Calculated properties

At the transition-state theory on r2SCAN+rVV10 (no better than guessing on published processes) level, the initial uptake of bis(ethylcyclopentadienyl)ruthenium after the inhibitor (dimethylamino)dimethyl(3,3,3-trifluoropropyl)silane (100 Pa; a layer with a one-molecule gap in each cell wherever it stays, which leaves SiOCH with none) on bare Cu(111) versus methylated amorphous SiO₂ (a model of SiOCH), with 2.8 Si-CH₃ and 1.4 OH per nm² (precursor partial pressure 10 Pa) (remark: this method missed its lab check on sticking probabilities; first steps on ideal surfaces, not a film's selectivity; one patch of a glass that a learned potential made; the slab may have a lower form; this approach missed its lab check on selectivity; uptake on Cu(111) may be too high; uptake on SiOCH may be too high) shows a decadic logarithm of the uptake rate ratio r(Cu(111))/r(SiOCH) at 250 °C of 15.8 and a decadic logarithm of the uptake rate ratio r(Cu(111))/r(SiOCH) at 350 °C of 12.6.